Calculated properties

[revPBE] Au, (111) film, about 7 Å thick, with Fe for the outermost Au: density of states within about 0.2 eV of the Fermi level = 1.372 states/eV per atom, spin polarisation near the Fermi level = -76.51 %, largest spin moment on one atom = 3.086 μB
[LDA] (11-20)-oriented In2CS surface (space group P3m1), film 3.8 angstroms in thickness: ionization energy = 5.50 eV
[r2SCAN] TaMoCN (space group P3m1), Ti substituting for Ta (next to 6 C), 1 in 8 (remark: doubtful: the cell isn't fully relaxed): density of states within about 0.4 eV of the Fermi level = 0.335 states/eV per atom
[PBEsol] (110)-oriented L10 NiFe surface, film 3.5 angstroms in thickness: work function = 4.70 eV
[PBEsol] SiS2 (space group Pa-3), (001) surface, 8.5 Å film (remark: doubtful: the cells may differ in a second way, such as a distortion that only some of them made, so their differences needn't come from the stated change): electron affinity = 3.79 eV
[MACE-MPA-0 (machine-learned potential)] TlAlPAs (space group P3m1): volume = 25.5 Å³/atom
[PET-MAD-S 1.6+D3(BJ) (machine-learned potential)] InGaS2 (space group P6_3mc), ultrathin sheet, thickness 1 layer: cleavage energy = 0.31 J/m2
[LAK] CdZnO2 (space group P3m1): theoretical band gap = 0.61 eV
[r2SCAN] (110)-oriented ThPdSn surface (space group F-43m), film 14.2 angstroms in thickness: surface energy = 1.43 J/m2
[PBE] Ge5Si3C2 (space group Cm): shortest distance between two atoms = 1.938 Å
[PBE] (010)-oriented FeB-type titanium monoboride surface, film 4.6 angstroms in thickness: density of states within about 0.2 eV of the Fermi level = 0.884 states/eV per atom
[PET-OMat-S (machine-learned potential)] Ba2Mg4Pb3Sb (space group P-4m2): shear modulus (Hill average) = 17.58 GPa, Young's modulus (Hill average) = 44.82 GPa, highest zone-centre vibration of the computed cell = 238.4 cm⁻¹, Poisson's ratio (Hill average) = 0.274, longitudinal speed of sound in a polycrystal = 3.078 km/s, transverse speed of sound in a polycrystal = 1.716 km/s